- P substituting for Co at the coincidence interface of Si-terminated CoSi2(111) with N-terminated wurtzite AlN(000-1), most stable site, one solute atom per 1.10 nm², matched at 9:13 surface cells, rotated by 13.9°, AlN strained by 0.7% and 0.7%: DFT-r2SCAN (remark: an idealized interface, with no sites tried inside the AlN) shortest P-Si distance from the solute 2.28 Å, shortest P-N distance from the solute 2.88 Å, shortest P-Al distance from the solute 3.08 Å, Bader charge of the P solute -1.46 e, Voronoi volume of the P solute 15.2 Å³